[r²SCAN on HSE06 geometries] 3C-silicon carbide, O_{C} defect, 3C polytype, charge +1, spin 1/2, about Td symmetry, nucleus: C with 4 Si at 1.88 to 1.89 Å, 4.66 Å from the atom with the most spin, mean of 12 alike (remark: the cell is far too small for this state; in a test radical the isotropic part was over 25% off the all-electron value): isotropic ¹³C hyperfine coupling a = 18.9 MHz, axial ¹³C hyperfine coupling b (A∥ = a + 2b) = 0.04 MHz